SrRh2GeSi [P4/nmm]
functional: r²SCAN
average Bader charge of Sr: 1.39 e
average Bader charge of Rh: -0.94 e
average Bader charge of Ge: 0.08 e
average Bader charge of Si: 0.40 e

Cs2ReIBr5 [I4mm]
functional: r2SCAN+rVV10
average Bader charge of Cs: 0.85 e
average Bader charge of Re: 1.41 e
average Bader charge of I: -0.42 e
average Bader charge of Br: -0.54 e

Ti3Ni4Ga [P4/mmm]
functional: r²SCAN
average Bader charge of Ti: 1.37 e
average Bader charge of Ni: -1.02 e
average Bader charge of Ga: -0.03 e

KNa2Sn2Cl7 [Imm2]
functional: r2SCAN+rVV10
average Bader charge of K: 0.91 e
average Bader charge of Na: 0.88 e
average Bader charge of Sn: 1.32 e
average Bader charge of Cl: -0.76 e